First-principles data

- hexagonal lanthanum sesquioxide (space group P-3m1), pair made of a N substitutional on O and a N substitutional on O (N<sub>O</sub>–N<sub>O</sub>), charge +2, spin 1, on the O site with 6 La at a mean 2.73 Å and the O site with 4 La at a mean 2.39 Å, about Cs symmetry, nucleus: La with 6 O at 2.31 to 2.86 Å and 1 N at 2.70 Å, 2.7 Å from the atom with the most spin, mean of 2 alike: DD-PBE0 on HSE06 geometries (remark: the isotropic part lacks core polarization) isotropic hyperfine constant a<sub>iso</sub> of ¹³⁹La 33.9 MHz, anisotropic ¹³⁹La hyperfine coupling constant b (A∥ = a + 2b) 7.16 MHz